Computed values

Compound  Space group  Case  Method  Result
Ge$_{2}$InTaTe$_{8}$  Cm  uniaxial strain ∥ [010]: +1.5%  PBE+D3(BJ)  longest In–neighbour distance in the first coordination sphere 2.990 Å; average transverse strain -0.432 %
InAl5P2As4  Pmm2  +1.2% biaxial strain in the (010) plane  PBEsol  longest In–neighbour distance in the first coordination sphere 2.605 Å; (010) out-of-plane strain -0.751 %